Simulation summary

formula; symmetry; functional; mixing energy relative to VSe2H and VS2H in the R3m structure [meV per atom]
V2Se3SH2; Pm, no. 6; optB88-vdW; 1.621